According to r²SCAN on r²SCAN+rVV10 geometries, the reaction Si-O + HCl → Si-Cl + H-O of one molecule with one Si-O bond in SiOₓ (amorphous, x = 1.75, cell formula Si40O70) (attack on Si bonded to 3 O and 1 Si, at one 1.65 Å bond chosen for a low-energy TS, the leaving O linking 2 Si at 135°) (remark: barely checked against measurements; the glass is a bond-switching model; probably about 0.2 eV too low, to judge by coupled cluster on molecules) has a TS energy (relative to the isolated molecule and bare glass) of 0.53 eV and an activation energy Ea from the lowest-energy pre-reaction state at the bond of 0.58 eV.